DFT results

| Compound | Space group | System | Theory | Remark | Largest spin moment on one atom [μB] |
|---|---|---|---|---|---|
| HfCrRuAl | F-43m | (110) surface, 11.0 Å film | mBEEF | - | 3.574 |
| ZrMoO4 | I41/amd | (110) surface, 8.8 Å film | DFT (r2SCAN) | - | 1.428 |
| Cs3HSe2O8 | C2/m | P substituting for O (site 2 of 3), 12.5% P | hybrid DFT (HSE06) | doubtful: two programs disagree under PBEsol | 0.137 |
| cubic AlV2Nb | Fm-3m, No. 225 | - | DFT (PBEsol) | - | 1.429 |